With GGA-PBEsol, we obtain for a sheet of TaPtS$_{3}$Se a cell length a of 3.419 angstrom, a b-axis lattice constant of 5.870 angstrom, a mean nearest-neighbour (NN) spacing of 2.417 angstrom, a thickness d from the bottommost to the topmost atom of 3.240 angstrom, a shortest Ta–neighbor distance in the first coordination shell of 2.329 angstrom and a maximum first-shell Ta–neighbour separation r$_{max}$ of 2.974 angstrom. With PBE+U, we obtain for Ba$_{3}$V$_{2}$O$_{5}$F$_{2}$ (I4/mmm) an enthalpy of formation of -3.14 eV per atom. Calculations on Pd4Se (P-421c) (+1% biaxial strain in the (001) plane) with r²SCAN yield a mean atomic volume of 16.0 Å³/atom. With LDA, we obtain for intermetallic MnGa$_{4}$ (Im$\bar{3}$m) (remark: doubtful) a density of states within about 0.4 eV of the Fermi energy of 0.345 states/eV per atom. Calculations on intermetallic MnFe$_{2}$Pt$_{4}$Ni$_{5}$ (Pmm2) (biaxial ε$_{∥}$ = -1%, (100) plane) with LDA yield a cell length a of 3.665 angstrom, a b-axis lattice constant of 3.604 angstrom, a unit-cell edge length c of 10.87 angstrom, a ρ$_{calc}$ of 14.34 g/cm3, a mean nearest-neighbour (NN) spacing of 2.526 angstrom and a shortest Fe–neighbor distance in the first coordination shell of 2.518 angstrom. Calculations on boron nitride (P6$_{3}$/mmc) (biaxial ε$_{∥}$ = +1%, (0001) plane) with rVV10 (remark: doubtful) yield a hole effective mass (harmonic mean over directions) of 1.175 m₀. With r²SCAN+D3(BJ), we obtain for ordered Na$_{2}$S$_{0.5}$Se$_{0.5}$ (P4/mmm) (biaxial ε$_{∥}$ = -2%, (001) plane) (remark: doubtful) a hole effective mass (harmonic mean over directions) of 1.656 m₀. With optB86b-vdW, we obtain for ordered Zr$_{0.5}$Ti$_{0.5}$NbN$_{2}$ (R3m) (biaxial ε$_{∥}$ = -1%, (0001) plane) a computed bandgap of 0.00 eV. With GGA-PBE, we obtain for RbZn$_{2}$BO$_{3}$Cl$_{2}$ (R32) a hole effective mass (harmonic mean over directions) of 2.015 m₀. Calculations on BaAlSiH (P3m1) (+3% biaxial strain in the (10-10) plane, other dimensions held) with GGA-PBE yield an energy relative to the unstrained structure of 12.29 meV atom⁻¹ and a mean in-plane normal stress in the tension-positive convention of 3.071 GPa. With GGA-PBE, we obtain for the potassium bismuth telluride KBiTe$_{2}$ (R$\bar{3}$m) a mean atomic volume of 38.1 Å³/atom. Calculations on InB$_{3}$N$_{4}$ (Pmm2) with LDA (remark: doubtful: it relaxed to a cell whose proportions differ from the given one's by over 8%) yield an enthalpy of formation of -0.36 eV per atom. Calculations on MgCdCo4O6 (P3m1) with CHGNet 0.3.0 (machine-learned potential) (remark: without LO-TO splitting) yield a highest-frequency Γ mode without LO–TO splitting of 414 cm-1. With GGA-PBEsol, we obtain for GaScN2 (P3m1) (on the lattice of GaAlN2) a lowest Γ-point phonon frequency excluding acoustic modes (imaginary reported as negative) of 113.3 cm-1. With GGA-PBEsol, we obtain for ordered In$_{0.5}$Al$_{0.5}$GaO$_{3}$ (Cm) a lowest Γ-point phonon frequency excluding acoustic modes (imaginary reported as negative) of 66.52 cm-1. With MACE-MPA-0 (machine-learned potential), we obtain for TaSbO$_{5}$ (P2/m) (remark: doubtful) a mean atomic volume of 14.3 Å³/atom.